{"formula": "Sc5O7", "sg": "C2/m", "xc": "r2SCAN", "elastic constant (C46) [GPa]": 14.0}
{"formula": "LaCuON", "sg": "P4/nmm", "xc": "r2SCAN", "interband ε2 (3 eV)": 7.3, "interband ε2 (5 eV)": 3.8}